Calculated properties

Formula; Symmetry; Method; Remark; Alloy formation enthalpy from the Cmcm parent compounds SrRuO3 and SrPbO3 [meV atom⁻¹]
Sr2RuPbO6; C2/m; DFT (LDA); doubtful: it includes the strain energy of another functional's geometry; 43.00